First-principles data

According to DFT (r2SCAN), La<sub>3</sub>Y<sub>3</sub>MgIn<sub>2</sub>Al<sub>3</sub> [Imm2] has a mean separation ⟨d⟩ between magnesium and its 8 closest neighbors of 3.297 Å.